We ran DFT-r2SCAN on ordered NaMg0.5Zn0.5P [Pna21, no. 33] and found that its density is 2.90 g cm⁻³, its energy relative to competing phases is 59 meV atom⁻¹ and its energy of cohesion is 2.62 eV atom⁻¹. We ran DFT-r2SCAN on TiNi4Be8 [I4/mmm, no. 139] and found that its density is 4.87 g cm⁻³, its energy relative to competing phases is 102 meV atom⁻¹, its energy of cohesion is 4.42 eV atom⁻¹ and its DOS at the Fermi level is 0.54 per eV per atom. We ran DFT-r2SCAN on Mg2AsN3 [Cmc21, no. 36] and found that its density is 3.83 g cm⁻³, its energy relative to competing phases is -139 meV atom⁻¹ and its energy of cohesion is 4.10 eV atom⁻¹. When TlAgZn2O4 [I-42m, no. 121] is calculated with DFT-r2SCAN, the density is 7.39 g cm⁻³, the energy relative to competing phases is 111 meV atom⁻¹, the energy of cohesion is 3.37 eV atom⁻¹ and the DOS at the Fermi level is 0.03 per eV per atom. We ran DFT-r2SCAN on BaTa2O6 [Fm-3m, no. 225] and found that its density is 7.78 g cm⁻³, its energy relative to competing phases is 76 meV atom⁻¹ and its energy of cohesion is 7.10 eV atom⁻¹. Experimentally, BaTa2O6 (hexagonal, P6/mmm) has a density of 7.65 g/cm³ (experimental density). We ran DFT-r2SCAN on Re4O [P-3m1, no. 164] and found that its density is 18.31 g cm⁻³, its energy of cohesion is 7.10 eV atom⁻¹ and its DOS at the Fermi level is 0.435 per eV per atom. We ran DFT-PBEsol on NaRhPdSb [P4/nmm, no. 129] and found that its density is 8.99 g cm⁻³ and its DOS at the Fermi level is 0.38 per eV per atom. We ran r2SCAN+rVV10 on MgAl8NO13F3 [P-1, no. 2] and found that its density is 3.65 g cm⁻³, its energy relative to competing phases is 121 meV atom⁻¹, its energy of cohesion is 5.97 eV atom⁻¹ and its DOS at the Fermi level is 0.19 per eV per atom. When ordered Na0.5Li0.5BC [P-6m2, no. 187] is calculated with DFT-r2SCAN, the density is 2.44 g cm⁻³, the energy relative to competing phases is 28 meV atom⁻¹, the energy of cohesion is 5.31 eV atom⁻¹ and the DOS at the Fermi level is 0.02 per eV per atom. When TiSn2O4 [P42/mbc, no. 135] is calculated with DFT-r2SCAN, the density is 5.38 g cm⁻³, the energy relative to competing phases is 23 meV atom⁻¹ and the energy of cohesion is 5.43 eV atom⁻¹. When BeO [F-43m, no. 216] is calculated with DFT-r2SCAN, the density is 3.02 g cm⁻³, the energy relative to competing phases is 7 meV atom⁻¹ and the energy of cohesion is 6.27 eV atom⁻¹. In experiments on BeO (P63mc), the cohesive energy is 280.55 kcal/mol (single crystal, atomization enthalpy at 298.15 K). In experiments on BeO (alpha, hexagonal, P63mc), the density is 3 g/cm³. When Sr2PtCuSb2 [P-6m2] is calculated with r2SCAN+rVV10, the density is 7.11 g cm⁻³, the energy relative to competing phases is 5 meV atom⁻¹, the energy of cohesion is 4.23 eV atom⁻¹ and the DOS at the Fermi level is 0.32 per eV per atom. We ran DFT-r2SCAN on CrMoN4 [P-6m2, no. 187] and found that its density is 6.48 g cm⁻³, its energy relative to competing phases is 177 meV atom⁻¹ and its energy of cohesion is 5.05 eV atom⁻¹. We ran DFT-r2SCAN on Sc3ZrN4 [I4/mmm, no. 139] and found that its density is 5.09 g cm⁻³, its energy relative to competing phases is -4 meV atom⁻¹, its energy of cohesion is 6.77 eV atom⁻¹ and its DOS at the Fermi level is 0.15 per eV per atom. When SrOs3PtSb12 [R-3, no. 148] is calculated with DFT-r2SCAN, the density is 9.27 g cm⁻³, the energy relative to competing phases is -40 meV atom⁻¹ and the energy of cohesion is 4.01 eV atom⁻¹. We ran r2SCAN+rVV10 on Al2BiSb [I-42d, no. 122] and found that its density is 5.24 g cm⁻³, its energy relative to competing phases is 14 meV atom⁻¹ and its energy of cohesion is 3.31 eV atom⁻¹.